DFT results

When SrCd3C4N8 [R-3m] is calculated with PET-OMAD-S (machine-learned potential), the formation enthalpy is -0.19 eV per atom.

We ran rVV10 on rubidium aluminate [I-42d] and found that its formation enthalpy is -2.77 eV per atom.

When MgWPd6 [P4/mmm] is calculated with r²SCAN, the formation enthalpy is -0.30 eV per atom.

We ran r²SCAN on Be1 S1 Te3 Zn3 [R3m] and found that its formation enthalpy is -0.60 eV per atom.

When Lu1 Rb2 Sb1 Te4 [P2/m] is calculated with GGA-PBEsol, the formation enthalpy is -0.91 eV per atom.

We ran rev-vdW-DF2 on HfAuAl [F-43m] and found that its formation enthalpy is -0.59 eV per atom.

When As3 In5 O2 S1 [Pmm2] is calculated with r²SCAN, the formation enthalpy is -0.66 eV per atom.

When As1 Au1 Ge1 [R3m] is calculated with SCAN (remark: doubtful: it includes the strain energy of another functional's geometry), the formation enthalpy is -0.06 eV per atom.

We ran GGA-PBEsol on Na2 S1 Sn1 Te3 Zn1 [Cm] and found that its formation enthalpy is -0.50 eV per atom.

When palladium silver selenide (Pd<sub>5</sub>AgSe) [P4/mmm] is calculated with GAM, the formation enthalpy is -0.08 eV per atom.

We ran HSE on yttrium zirconium boride (YZrB<sub>4</sub>) [P6/mmm] and found that its formation enthalpy is -0.87 eV per atom.

When Zr2PdSb3 [P-4m2] is calculated with GGA-PBEsol, the formation enthalpy is -0.65 eV per atom.